| Crystal | Space group | Case | Functional | Remark | Result | measured |
|---|---|---|---|---|---|---|
| zinc-blende boron phosphide(110) | - | 8.0-Å-thick slab | SCAN | - | electron affinity 5.12 eV | - |
| monoclinic Cu4Al3(100) | C2/m | 8.4-Å-thick slab | PBEsol | - | specific surface energy 1.53 J/m² | - |
| CdZnTe2 | P3m1 | (11-20) surface, 4.5 Å film | PBE | - | specific surface energy 0.14 J/m² | - |
| rhombohedral Pt3SeS5 | R3 | sheet, 2-layer slab | HSE06 | - | calculated minimum direct band gap 1.400 eV | - |
| orthorhombic NbMo(010) | Cmmm | 6.9-Å-thick slab | PBE | - | specific surface energy 2.58 J/m² | - |
| rock-salt silver chloride(001) | - | 5.4-Å-thick slab | LDA | - | electron affinity 4.84 eV | AgCl (Fm-3m): electron affinity = 3 eV |
| rhombohedral ordered Ge0.75Si0.25(11-20) | R3m | H-passivated thin film, t = 7.9 Å | PBE | - | calculated energy band gap 1.29 eV | - |
| chromium(III) oxychloride | - | neutral missing chromium atom in a sheet, 24 atoms/cell | vdW-DF-C09 | doubtful | workfunction 6.29 eV | - |
| monoclinic Ta5NbAs2P4 | Cm | - | PBEsol | - | average bond length from Nb to its 6 closest atoms 2.525 Å; average bond length from Ta to its 6 closest atoms 2.552 Å | - |
| Cu2Sb-type manganese aluminum germanide(100) | - | 9.6-Å-thick slab | PBEsol | - | electronic DOS in a window of about ±0.2 eV centered on the Fermi energy 0.558 states/eV per atom; spin polarization near the Fermi level -13.22 %; largest local magnetic moment (spin contribution) 2.522 Bohr magnetons | - |
| monoclinic ordered AlAs0.6Sb0.4 | C2 | - | PBE | - | average bond length from As to its 4 closest atoms 2.501 Å | - |
| β-tin nitride(0001) | - | 8.7-Å-thick slab | PBE | - | workfunction 5.72 eV | - |
| monoclinic ordered Zn0.125Cd0.875S0.25Se0.25Te0.5 | Pm | - | PET-OMat-S (machine-learned potential) | - | atomic volume 31.2 Å3/atom | - |
| hexagonal La2O2S | P-3m1 | (11-20) surface, 6.1 Å film | SevenNet-0 (machine-learned potential) | - | specific surface energy 0.84 J/m² | - |
| tetragonal SrSnN2(100) | P4/nmm | 6.0-Å-thick slab | HSE03 | - | VBM depth below vacuum 3.98 eV | - |
| orthorhombic GaAl2P3(010) | Imm2 | 11.6-Å-thick slab | PBEsol | - | nearest-neighbor distance averaged over all atoms 2.345 Å; separation of the film's two opposite outermost atomic planes 10.07 Å; shortest interatomic distance d_min 2.322 Å | - |